DFT results

Crystal, Space group, Case, Theory, Heat of formation [eV atom⁻¹]
TiP2, P4/nmm, -, r²SCAN+rVV10, -0.87
GePbS8Sn6, R3, non-spin-polarized, r²SCAN+rVV10, -0.46